SrPbSb2O4Cl2 in Amm2, No. 38 by DFT (LDA) (remark: without LO-TO splitting) => maximum zone-center phonon frequency (no LO-TO splitting) 576 cm-1
WPtCd in P4/nmm, No. 129 by DFT (PBEsol) (remark: without LO-TO splitting) => maximum zone-center phonon frequency (no LO-TO splitting) 216 cm-1
YRuGe3 in I4mm by PET-MAD-S 1.6 (machine-learned potential) => lowest Γ-point phonon frequency excluding acoustic modes (imaginary reported as negative) 89.01 cm-1
NbP2 in C2/m, +3.6% uniaxial strain along [010], other dimensions held by DFT (r2SCAN) => lowest Γ-point phonon frequency excluding acoustic modes (imaginary reported as negative) 167.9 cm-1
orthorhombic LaInO3, -1.5% [100] uniaxial strain by DFT (PBEsol) => static relative permittivity 27 [expt.: unstrained LaInO3 (perovskite, Pnma): static permittivity = 39]
La2RuAgC in P4/mmm, No. 123 by SevenNet-0 (machine-learned potential) => bulk modulus 82 GPa
LiBaAs in P-6m2, No. 187 by DFT (LDA) => formation enthalpy -1.0 eV atom⁻¹
In2GaAsP2 in I-4m2, No. 119 by DFT (LDA) => computed E_g 0.4 eV